DFT results

Task: estimate the HISS result for cobalt substituting for hafnium (Co_Hf) in monoclinic HfO2 (net spin moment: 4 μB for charge +1, 5 μB for charge 0, metastable defect configuration for charge +1) (remark: the same atoms are lower as another defect; may be a broken-symmetry spin state).
Answer: generalised configuration coordinate offset ΔQ between the +1 and 0 charge states 3.57 amu^½ Å and largest single-atom relaxation between charge states +1 and 0 0.17 angstrom

Task: estimate the HSE06 result for manganese in an interstitial position (Mn_i) in diamond-cubic Ge (net magnetization 5 μB (q = +2), 4 μB (q = +1)).
Answer: generalised configuration coordinate offset ΔQ between the +2 and +1 charge states 1.71 amu^½ Å and largest single-atom relaxation between charge states +2 and +1 0.08 angstrom

Q: What does r²SCAN give for chromium substituting for gallium (Cr_Ga) in InGaZnO4 in P2/m, monoclinic (ordered-cation model, N↑ − N↓ equivalent to 2 μB at q = +1 and 3 μB at q = 0)?
A: The generalised configuration coordinate offset ΔQ between the +1 and 0 charge states is 2.85 amu^½ Å and the largest single-atom relaxation between charge states +1 and 0 is 0.17 angstrom.

Q: What does r²SCAN give for interstitial N in diamond cubic Si in Fd-3m (net spin 0 μB at charge +1 and 1 μB at charge 0)?
A: The generalised configuration coordinate offset ΔQ between the +1 and 0 charge states is 1.84 amu^½ Å and the largest single-atom relaxation between charge states +1 and 0 is 0.32 angstrom.

Task: estimate the DD-r²SCAN result for selenium substituting for oxygen (Se_O) in sapphire (Al2O3) (net magnetization 1 μB (q = +1), 0 μB (q = 0)) (remark: one charge is never the lowest (negative U)).
Answer: generalised configuration coordinate offset ΔQ between the +1 and 0 charge states 1.39 amu^½ Å and largest single-atom relaxation between charge states +1 and 0 0.14 angstrom

Q: What does r²SCAN give for fluorine substituting for carbon (F_C) in 4H-SiC in P6_3mc, hexagonal (hexagonal C site, spin moment 1 μB in charge state 0 and 0 μB in charge state -1, metastable in charge state 0)?
A: The generalised configuration coordinate offset ΔQ between the 0 and -1 charge states is 1.06 amu^½ Å and the largest single-atom relaxation between charge states 0 and -1 is 0.14 angstrom.

Q: What does HSE06 give for a vacancy on the gallium sublattice (V_Ga) in β-Ga2O3 in C2/m, monoclinic (Ga site type: 4 × O at mean 1.84 Å, spin polarization 2 μB at q = -1 and 1 μB at q = -2, metastable minimum used for q = -1) (remark: one charge is never the lowest (negative U))?
A: The generalised configuration coordinate offset ΔQ between the -1 and -2 charge states is 2.46 amu^½ Å and the largest single-atom relaxation between charge states -1 and -2 is 0.14 angstrom.

Q: What does HISS give for hydrogen in an interstitial position (H_i) in low quartz (SiO2) (net magnetization 1 μB (q = 0), 0 μB (q = -1)) (remark: one charge is never the lowest (negative U))?
A: The generalised configuration coordinate offset ΔQ between the 0 and -1 charge states is 4.57 amu^½ Å and the largest single-atom relaxation between charge states 0 and -1 is 0.60 angstrom.

Q: What does HISS give for molybdenum in an interstitial position (Mo_i) in wurtzite GaN in P6_3mc, hexagonal (net magnetization 2 μB (q = +2), 1 μB (q = +1))?
A: The generalised configuration coordinate offset ΔQ between the +2 and +1 charge states is 5.35 amu^½ Å and the largest single-atom relaxation between charge states +2 and +1 is 0.50 angstrom.

Task: estimate the HSE06 result for interstitial H at the interface between SiO2 and Si0.75Ge0.25(001) strained to the Si lattice (z = 5.6 Å into a-SiO2 (z = 0 at interface 1), nearest bonded atoms 1 O at q = +1 and 1 Si at q = -1) (remark: one site in one model; its depth differs with its charge; this method missed its lab check; includes rebonding).
Answer: mass-weighted structural difference between the equilibrium geometries in charge states +1 and -1 8.0 amu^½ Å

Q: What does r²SCAN give for aluminum substituting for lanthanum (Al_La) in hexagonal La2O3 in P-3m1, trigonal (net magnetization 1 μB (q = +1), 0 μB (q = 0))?
A: The generalised configuration coordinate offset ΔQ between the +1 and 0 charge states is 3.09 amu^½ Å and the largest single-atom relaxation between charge states +1 and 0 is 0.16 angstrom.

Task: estimate the DD-r²SCAN result for mercury substituting for silicon (Hg_Si) in β-Si3N4 (net magnetization 2 μB (q = 0), 1 μB (q = -1)).
Answer: generalised configuration coordinate offset ΔQ between the 0 and -1 charge states 3.39 amu^½ Å and largest single-atom relaxation between charge states 0 and -1 0.21 angstrom

Q: What does DD-r²SCAN give for Si on N's site in wurtzite AlN in P63mc (net spin 3 μB at charge +2 and 2 μB at charge +1) (remark: the spin is unsure)?
A: The generalised configuration coordinate offset ΔQ between the +2 and +1 charge states is 1.51 amu^½ Å and the largest single-atom relaxation between charge states +2 and +1 is 0.15 angstrom.

Task: estimate the HISS result for Ni on Zn's site in zinc-blende ZnSe in F-43m (net spin 2 μB at charge 0 and 1 μB at charge -1).
Answer: generalised configuration coordinate offset ΔQ between the 0 and -1 charge states 2.12 amu^½ Å and largest single-atom relaxation between charge states 0 and -1 0.08 angstrom

Task: estimate the HSE06 result for interstitial H near the interface of GeO2 on Ge(001) (1.7 Å into the amorphous GeO2 from interface 1, bonded to 1 O at charge +1, bonded to 1 H at charge -1) (remark: one site in one model; its rebonding leaves an atom further out short of a bond; the defect moves or rebonds away from this site; its depth differs with its charge; this method missed its lab check; includes rebonding).
Answer: mass-weighted structural difference between the equilibrium geometries in charge states +1 and -1 9.5 amu^½ Å

Q: What does DD-r²SCAN give for sulfur substituting for oxygen (S_O) in cubic In2O3 (net spin moment: 0 μB for charge +4, 1 μB for charge +3, metastable defect configuration for charge +4) (remark: the same atoms are lower as another defect; one charge is never the lowest (negative U))?
A: The generalised configuration coordinate offset ΔQ between the +4 and +3 charge states is 7.59 amu^½ Å and the largest single-atom relaxation between charge states +4 and +3 is 0.86 angstrom.